formula & system & method & result \\
\hline
antipolar Pbca phase of Hf0.5Zr0.5O2 with Mg substituted on 6.25% of the cation sites and 3.12% of the O sites vacant for charge compensation & film constrained in plane to the (001) net of the polar phase, biaxially strained by -2%, own lowest-energy orientation, alloy modeled by one Hf15Zr15Mg2O62 SQS & r2SCAN+rVV10 & volume per cation site 33.01 Å³; mean in-plane stress (positive if tensile) -1.6 GPa \\
polar orthorhombic (Pca21) Hf0.25Zr0.75O2 with Ba on 3.12% of the cation sites and compensating vacancies on 1.56% of the O sites & zero stress, single Zr24Hf7BaO63 SQS, lowest-energy unconstrained switching path found, 32 f.u. reversed & r2SCAN+rVV10 & volume per cation site (at the transition state) 33.76 Å³; calculated band gap (at the transition state) 4.2 eV \\
polar orthorhombic (Pca21) Hf0.5Zr0.5O2 with Ca on 6.25% of the cation sites and compensating vacancies on 3.12% of the O sites & Hf15Zr15Ca2O62 SQS (one configuration), (001) film strained biaxially by 0%, collective polarization reversal with role reversal of polar and spacer layers & r2SCAN+rVV10 & volume per cation site (at the transition state) 33.83 Å³; calculated band gap (at the transition state) 4.2 eV \\
layered hexagonal Al0.75Sc0.25N with Hf donors on 6.25% of the cation sublattice and compensating metal-site vacancies on 2.08% of it, flat layers imposed & epitaxially strained to the (0001) plane of the wurtzite phase at 0% biaxial strain, single Al32Sc12Hf3N48 SQS & r2SCAN+rVV10 & volume per cation site 20.86 Å³; c/a ratio 1.373; mean in-plane stress (positive if tensile) -21.0 GPa \\